## As2 Ga1 Li1 Rb2 (space group Ibam)
r2SCAN+rVV10 results
band center ε_4s − E_VBM of occupied As states: -9.70 eV
As 4p orbital occupancy per atom: 4.3
band center ε_4p − E_VBM of occupied As states: -1.60 eV